Crystal	Space group	Theory	Result
BaSrRhP	Amm2	r2SCAN+rVV10	formation energy -0.86 eV/atom
ZrNb3C4	R-3m	r2SCAN	K_0 291 GPa
Ta4WMn	P4/mmm	r2SCAN	ε′(633 nm) 3.5; Im(ε) at 633 nm 27
La5Mg2Sn	I4/mmm	r2SCAN	density of states at the Fermi energy including spin-orbit interaction 1.02 per eV per atom
ZrTaB4	P6/mmm	r2SCAN	unscreened Drude plasma frequency ħω_p 7.38 eV; unscreened plasma energy (minimum over polarisation directions) 6.99 eV; lowest plasmon energy ħω_pl 22.24 eV; −ε_1/ε_2 at 633 nm 0.42; percentage of solar radiation absorbed by an opaque slab 34 %; visible transmittance T_vis at a film thickness of 10 nm 30 %
NASICON CuTi2(PO4)3	-	r2SCAN	average Cu Bader charge 0.91 e; average Ti Bader charge 2.45 e; average P Bader charge 3.91 e; average O Bader charge -1.46 e
Ti6MnTe2	P-62m	r2SCAN	number of electrons in occupied 5p states per Te atom 4.4; normalized first moment of the occupied Te 5p projected density of states about E_F -5.25 eV
Ag2BiF6	C2/m	r2SCAN	formation energy -1.80 eV/atom